First-principles data

trigonal GaAl2P3(11-20) surface (space group P3m1), 3.9 Å thick | PET-OMat-S (machine-learned potential) | surface energy 0.67 J/m2
monoclinic ordered Hf0.5Zr0.5Si(010) surface (space group P2_1/m), 7.6 Å thick | PET-MAD-S 1.6 (machine-learned potential) | surface energy 2.01 J/m2
cubic LiMgAs(110) surface (space group F-43m), 6.6 Å thick | PET-OMat-S (machine-learned potential) | surface energy 0.66 J/m2
PtPdSi4 (space group R-3m), (11-20) surface, 8.7 Å film | DFT (PBEsol) (remark: doubtful: it includes the strain energy of another functional's geometry) | surface energy 1.02 J/m2
cubic Cu3Pt(111) surface (space group Pm-3m), 10.6 Å thick | WC (remark: doubtful: it includes the strain energy of another functional's geometry) | surface energy 1.70 J/m2
CoNiSi2 (space group P21), (001) surface, 4.4 Å film | DFT (PBE) (remark: doubtful: it includes the strain energy of another functional's geometry) | surface energy 1.28 J/m2
orthorhombic CoCuSi2(010) surface (space group Pmc2_1), 5.6 Å thick | MACE-MPA-0 (machine-learned potential) | surface energy 1.39 J/m2
monoclinic WP2(100) surface, 3.7 Å thick | PW91 (remark: doubtful: it includes the strain energy of another functional's geometry) | surface energy 1.57 J/m2
orthorhombic MoGeSi(100) surface (space group Pnma), 6.2 Å thick | DFT (PBE) (remark: doubtful: it includes the strain energy of another functional's geometry) | surface energy 1.95 J/m2
alpha-GeTe(11-20) surface (space group R3m), 8.3 Å thick | BLYP (remark: doubtful: it includes the strain energy of another functional's geometry) | surface energy -0.08 J/m2
trigonal MgBe2As2(11-20) surface (space group P-3m1), 11.3 Å thick | PET-OMAD-S (machine-learned potential) | surface energy 0.83 J/m2
marcasite-type CuSe2(100) surface, 7.5 Å thick | SevenNet-l3i5 (machine-learned potential) | surface energy 0.22 J/m2
orthorhombic KNa2AuO2(001) surface (space group Pnnm), 4.0 Å thick | DFT (PBE) | surface energy 0.34 J/m2
hexagonal LaAgCu(11-20) surface (space group P-6m2), 4.6 Å thick | MACE-MPA-0 (machine-learned potential) | surface energy 0.85 J/m2
tetragonal TaAl(110) surface (space group P4/mmm), 9.9 Å thick | SevenNet-l3i5 (machine-learned potential) | surface energy 2.02 J/m2
tetragonal HfTaC2(110) surface (space group P4/mmm), 6.8 Å thick | MACE-MPA-0 (machine-learned potential) | surface energy 1.96 J/m2